Simulation summary

compound; symmetry; theory; result
C16H12N2NiO8S4; P-1, triclinic; r2SCAN+rVV10; "C 2p orbital occupancy per atom 2.3; band center ε_2p − E_VBM of occupied C states -6.42 eV; O 2p orbital occupancy per atom 4.6; band center ε_2p − E_VBM of occupied O states -4.90 eV; S 3p orbital occupancy per atom 4.3; band center ε_3p − E_VBM of occupied S states -3.00 eV"
La5Pd2Al3; Cmcm, orthorhombic; DFT (r2SCAN); "avg. Bader charge (La) 1.02 e; avg. Bader charge (Pd) -2.01 e; avg. Bader charge (Al) -0.36 e"
YScO2S; P4mm, tetragonal; r2SCAN shifted to the HSE06 gap; "direct absorption edge (α = 1 μm⁻¹) 5.12 eV; computed optical absorption onset relative to Eg 0.72 eV; direct absorption edge (α = 10 μm⁻¹) 5.31 eV; α at 589 nm (direct transitions only) 0.00 per μm; maximum theoretical PV efficiency for a 0.5-micrometer-thick absorber (direct absorption only) 0.0 %"
Ca2N2Se; P-1; hybrid DFT (HSE06); computed E_gap 1.71 eV
La2Mg4IrAu; Amm2, orthorhombic; DFT (r2SCAN); "interband contribution to ε2 at 3 eV 11; interband contribution to ε2 at 5 eV 4.9"
La6SnGe2; Immm, orthorhombic; DFT (r2SCAN); "resistivity–mean free path product along the worst axis 60.2 ×10⁻¹⁶ Ω m²; spin polarisation of the current 6 %"
C14H12Cl2N2; P21/c; r2SCAN+rVV10; "hole band mass in a direction inclined at 3° to [001] 16 m_e; hole effective mass along the b axis 19 m_e"
Ge2ON2; Cc, monoclinic; DFT (r2SCAN); "modulus of rigidity (G) 66.9 GPa; Young's modulus 166 GPa; ν 0.24; D_calc 4.74 g/cm^3; K 101 GPa; elastic anisotropy (universal index) 0.61"
Ag4PuF10; I4/m, tetragonal; DFT (r2SCAN); computed Eg (with SOC) 0.00 eV
Ce4O4S3; Pbam; DFT (r2SCAN); "interband contribution to ε2 at 0.5 eV 3.6; interband contribution to ε2 at 0.75 eV 1.7; interband contribution to ε2 at 1 eV 0.77; interband contribution to ε2 at 1.25 eV 0.08; interband contribution to ε2 at 1.5 eV 0.38; interband contribution to ε2 at 2 eV 2.2"
TbPtIn; P-62m, hexagonal; DFT (r2SCAN); enthalpy of formation -1.14 eV/atom
FeSn4; P4/mmm; DFT (r2SCAN); enthalpy of formation 0.14 eV/atom
Rb2ZnSi3O8; P1, triclinic; DFT (r2SCAN); "avg. Bader charge (Rb) 0.89 e; avg. Bader charge (Zn) 1.36 e; avg. Bader charge (Si) 3.33 e; avg. Bader charge (O) -1.64 e"
CaMgPt2Al2; P-3m1, trigonal; DFT (r2SCAN); "Mg NQCC (absolute value) 3.23 MHz; frequency of the uppermost Mg NQR line 0.970 MHz; aluminum electric field gradient (Vzz) 2.85 ×10²¹ V/m²; quadrupole asymmetry parameter for aluminum 0.00; Al NQCC (absolute value) 10.1 MHz; frequency of the uppermost Al NQR line 3.03 MHz"
LaNiBi; F-43m; r2SCAN shifted to the HSE06 gap+SOC; "RI (long-wavelength limit) 4.24; ion-clamped dielectric constant 18.0; n(589 nm) 4.47; direct absorption edge (α = 1 μm⁻¹) 1.25 eV; computed optical absorption onset relative to Eg 0.80 eV; direct absorption edge (α = 10 μm⁻¹) 1.42 eV"
TiPtCu; I4mm, tetragonal; DFT (r2SCAN); "real permittivity ε′ at 633 nm 8.8; optical dielectric constant (imaginary part, 633 nm) 16"